DFT results

formula	method	remark	formation energy [eV/atom]
amorphous Si0.94Al0.06O1.716N0.17	DFT (r2SCAN)	a learned potential made the glass	-2.703
amorphous Ge23Se27.7S49.3	r2SCAN+D3	a learned potential made the glass	-0.150